YRu2Cd3 (space group P6/mmm), at 15 GPa by DFT-r2SCAN → volume strain εV -9.785 %
rhombohedral Bi₂Sn₃Sb₆ (space group R3m), at 2 GPa by DFT-r2SCAN → volume strain εV -4.354 %
triclinic C₂₆H₁₆ (space group P1̄), at 0.5 GPa by r2SCAN+D3(BJ) (remark: doubtful: two programs disagree under rVV10) → volume strain εV -4.685 %
rhombohedral Cd₂Sn₂ZnSe₅ (space group R3m), at 4.5 GPa by DFT-r2SCAN → volume strain εV -5.911 %
monoclinic C₁₄H₂₄Si₂ (space group C2/m), at 2 GPa by HSE06+D3 (remark: doubtful: two programs disagree under rVV10) → volume strain εV -12.37 %
trigonal TlMgSbBr₆ (space group P312), at 1 GPa by DFT-HSE06 → volume strain εV -6.250 %
TiMoSi6C8 (space group R3m), at 15 GPa by DFT-r2SCAN → volume strain εV -5.972 %
trigonal ordered Hf₀.₆Ti₀.₄Se₁.₈Te₀.₂ (space group P3m1), at 4.5 GPa by rev-vdW-DF2 → volume strain εV -9.968 %
tetragonal HfSnO₄ (space group P4̄m2), at 6 GPa by DFT-r2SCAN → volume strain εV -3.023 %
YAB (YAl3B4O12) (space group R32), at 4 GPa by DFT-HSE06 → volume strain εV -1.952 %
trigonal Ba₅V₅O₁₄ (space group P3̄m1), at 8 GPa by DFT-r2SCAN → volume strain εV -6.338 %
tetragonal ordered BaAu₃Si₀.₅Ge₀.₅ (space group P4mm), at 8 GPa by DFT-r2SCAN → volume strain εV -8.623 %
tetragonal TaMo₃Ru₁₀Co₂ (space group I4/mmm), at 5 GPa by DFT-r2SCAN → volume strain εV -1.563 %
Mg2Y3 (space group P4/mmm), at 4.5 GPa by DFT-r2SCAN → volume strain εV -8.879 %
CrSCl (space group P3m1), at 4 GPa by rev-vdW-DF2 → volume strain εV -8.669 %
PbPr2Sc2O7 (space group I4/mmm), at 4 GPa by DFT-PBEsol → volume strain εV -2.546 %
rhombohedral Sc₆TeO₁₂ (space group R3̄), at 4 GPa by DFT-HSE06 → volume strain εV -2.122 %
rhombohedral ordered Mg₀.₂Cd₀.₄Hg₀.₄S (space group R3m), at 6 GPa by DFT-r2SCAN → volume strain εV -7.997 %
TaMoRh2 (space group P4/mmm), at 2.5 GPa by DFT-r2SCAN → volume strain εV -0.898 %
tetragonal Pb₂ZnGe₂O₇ (space group P4̄2₁m), at 6 GPa by DFT-r2SCAN → volume strain εV -6.657 %
hexagonal Zr₆CrAs₂ (space group P6̄2m), at 20 GPa by DFT-r2SCAN → volume strain εV -11.87 %
L10 iron platinum (space group P4/mmm), at 8 GPa by DFT-PBEsol → volume strain εV -3.090 %
tetragonal BaAg₂CuF₈ (space group I4̄), at 5 GPa by DFT-r2SCAN → volume strain εV -6.278 %
tetragonal SrMg₂Ir₄Si₄ (space group I4̄2m), at 7.5 GPa by DFT-r2SCAN → volume strain εV -4.470 %